Calculated properties

formula; space group; system; method; remark; E_surf [J m⁻²]
Sr6N2OF3; No. 12; (010) face, 5.6 Å film; AM05; -; 1.11
LaY2In3; No. 123; (110) face, 8.0 Å film; r²SCAN; doubtful: the cells may differ in a second way, such as a distortion that only some of them made, so their differences needn't come from the stated change; 0.94
HfSnS3Se; No. 44; (110) face, 15.6 Å film; HSE12s; doubtful: it includes the strain energy of another functional's geometry; 0.37
Zr2ZnN; Cmcm; (100) surface, 4.9 Å film; HISS; doubtful: it includes the strain energy of another functional's geometry; 2.28
CeS2; No. 129; (100) face, 8.0 Å film; GGA-PBEsol; -; 0.46
NbNi2; No. 63; (100) face, 7.8 Å film; GGA-PBEsol; -; 2.73
NbWMo2; No. 216; (110) face, 4.5 Å film; MS-PBEl; doubtful: it includes the strain energy of another functional's geometry; 2.92
Ca5Pd4Ag; P4/mmm; (110) surface, 9.9 Å film; SG4; doubtful: it includes the strain energy of another functional's geometry; 0.78
ordered Ta0.5Nb0.5Mo; No. 35; (010) face, 6.9 Å film; BEEF-vdW; doubtful: it includes the strain energy of another functional's geometry; 2.71
ZrAu3; No. 59; (100) face, 7.2 Å film; HISS+SOC; doubtful: it includes the strain energy of another functional's geometry; 1.55
Y6PSe3S2; No. 12; (010) face, 5.9 Å film; r²SCAN+rVV10; -; 1.19
ordered Sb2Se0.5Te2.5; No. 44; (100) face, 6.5 Å film; PET-OMAD-S (machine-learned potential); -; 0.27
SrZn2Sn2; No. 11; (100) face, 18.7 Å film; rev-vdW-DF2; doubtful: it includes the strain energy of another functional's geometry; 0.64
ScHfTaO6; No. 102; (100) face, 7.2 Å film; MACE-MPA-0 (machine-learned potential); -; 1.07
MgLaPd2; No. 166; (11-20) face, 9.0 Å film; SevenNet-0 (machine-learned potential); -; 0.82
Cs2TiF4Cl2; C2/m; (010) surface, 3.4 Å film; GGA-PBEsol; -; 0.13
FeCoNi2; P-3m1; (10-10) surface, 8.5 Å film; HSE; doubtful: it includes the strain energy of another functional's geometry; 1.42
BaSr2Sc2O6; No. 139; (101) face, 4.0 Å film; GGA-PBEsol; -; 0.72
Pt2Au; No. 139; (100) face, 4.2 Å film; r²SCAN; -; 1.79
Zr2N2O; I4/mmm; (101) surface, 7.5 Å film; GAM; doubtful: it includes the strain energy of another functional's geometry; 0.83
Hf2Zn3; No. 63; (001) face, 4.2 Å film; GGA-PBEsol; -; 1.71
TiCuSn4; No. 124; (101) face, 8.4 Å film; HSE; doubtful: it includes the strain energy of another functional's geometry; 0.64
Ag8Cu; No. 148; (0001) face, 6.9 Å film; HSE; doubtful: it includes the strain energy of another functional's geometry; 0.77
CoPdAs6; No. 12; (110) face, 8.9 Å film; GGA-PBEsol; -; 1.00
Ti3Ga2N; No. 213; (001) face, 5.1 Å film; PET-MAD-S 1.6 (machine-learned potential); -; 2.13
Y6AsN2S2; C2/m; (110) surface, 15.9 Å film; GGA-PBEsol; -; 1.18
CoVO4; No. 12; (100) face, 5.5 Å film; GGA-PBEsol; -; 0.75
CdZn4S2Se3; No. 160; (11-20) face, 7.9 Å film; optB86b-vdW; doubtful: it includes the strain energy of another functional's geometry; 0.50
MgAgCu; No. 129; (100) face, 7.6 Å film; r²SCAN; -; 1.23
Ti4AuGaC2; No. 187; (11-20) face, 4.6 Å film; r²SCAN; -; 2.30
MoIr; No. 123; (110) face, 9.7 Å film; HISS+SOC; doubtful: it includes the strain energy of another functional's geometry; 3.78
Y2Ni3; No. 64; (110) face, 4.4 Å film; HSE; doubtful: it includes the strain energy of another functional's geometry; 1.47